Computed values

r2SCAN+rVV10 predicts that W2V2STe7 in P3m1 (-2% biaxial strain in the (0001) plane) has a density of states within about 0.4 eV of the Fermi energy of 0.221 states/eV per atom, a spin polarization P close to the Fermi level of -18.92 %, a largest atomic spin magnetic moment of 1.143 μB, an E(ε) − E(0) of 10.41 meV atom⁻¹ and a mean in-plane stress (negative in compression) of -3.382 GPa.

MS2 predicts that MgZrIrCo intermetallic in P-43m has a density of states within about 0.4 eV of the Fermi energy of 0.469 states/eV per atom, a spin polarization P close to the Fermi level of -20.54 % and a largest atomic spin magnetic moment of 1.294 μB.

r²SCAN gives Au6In5 intermetallic in C2/m (-4.5% strain applied along the [100] axis) a density of states within about 0.4 eV of the Fermi energy of 0.321 states/eV per atom, an E(ε) − E(0) of 8.707 meV atom⁻¹ and an axial stress under uniaxial loading (tensile positive) of -2.864 GPa.

BEEF-vdW predicts that Fe7Co3PdNi3 intermetallic in P4mm (shear strain of +1.8% between the [001] and [100] directions) has a density of states within about 0.4 eV of the Fermi energy of 0.909 states/eV per atom, a spin polarization P close to the Fermi level of -59.30 % and a largest atomic spin magnetic moment of 2.759 μB.